## HfTiV2O8 in Cmm2, neutral V vacancy (site 2 of 2), 24-atom cell
GGA-PBEsol results
average outward breathing displacement of the defect's nearest neighbours: 0.209 Å
largest displacement magnitude among host-lattice atoms: 0.788 Å

## Cr23C6-type B6Co23, neutral boron on the cobalt site (BCo) (next to 3 B), supercell of 29 atoms
GGA-PBEsol results
average outward breathing displacement of the defect's nearest neighbours: -0.003 Å
largest displacement magnitude among host-lattice atoms: 0.431 Å

## Al3Ga4Sb7 in Cm, neutral aluminum vacancy (VAl) (site 3 of 3), supercell of 42 atoms
GGA-PBEsol results
average outward breathing displacement of the defect's nearest neighbours: -0.340 Å
largest displacement magnitude among host-lattice atoms: 0.400 Å

## CGeSi2 in P3m1, neutral germanium on the silicon site (GeSi) (site 5 of 6), supercell of 36 atoms
GGA-PBE results
average outward breathing displacement of the defect's nearest neighbours: 0.368 Å
largest displacement magnitude among host-lattice atoms: 0.371 Å

## Hf3ZrN4 in Cm, neutral Hf vacancy (site 1 of 2), 40-atom cell
GGA-PBE results
average outward breathing displacement of the defect's nearest neighbours: 0.110 Å
largest displacement magnitude among host-lattice atoms: 0.120 Å

## TaTe4W in P-6m2, neutral tellurium vacancy (VTe) (next to 3 W), supercell of 24 atoms
rev-vdW-DF2 results
average outward breathing displacement of the defect's nearest neighbours: -0.200 Å
largest displacement magnitude among host-lattice atoms: 0.257 Å

## GePt2 in P31m, neutral platinum vacancy (VPt) (11-fold site), supercell of 27 atoms
GGA-PBEsol results
average outward breathing displacement of the defect's nearest neighbours: -0.001 Å
largest displacement magnitude among host-lattice atoms: 0.157 Å

## ordered Pt5Ga0.5Al0.5P in Pmmm, neutral phosphorus vacancy (VP), supercell of 28 atoms
GGA-PBEsol results
average outward breathing displacement of the defect's nearest neighbours: -0.043 Å
largest displacement magnitude among host-lattice atoms: 0.081 Å

## C2SiZr in R3m, neutral silicon vacancy (VSi), supercell of 28 atoms
r²SCAN results
average outward breathing displacement of the defect's nearest neighbours: 0.447 Å
largest displacement magnitude among host-lattice atoms: 0.534 Å

## Sr2HfTiO6 in I4/m, neutral Hf-on-Ti antisite, 40-atom cell
GGA-PBEsol results
average outward breathing displacement of the defect's nearest neighbours: 0.077 Å
largest displacement magnitude among host-lattice atoms: 0.144 Å

## InTe in Fm-3m, neutral tellurium on the indium site (TeIn), supercell of 32 atoms
GGA-PBEsol results
average outward breathing displacement of the defect's nearest neighbours: 0.092 Å
largest displacement magnitude among host-lattice atoms: 0.092 Å

## Ru, neutral single vacancy (VRu), supercell of 36 atoms
GGA-PBEsol results
average outward breathing displacement of the defect's nearest neighbours: -0.003 Å
largest displacement magnitude among host-lattice atoms: 0.026 Å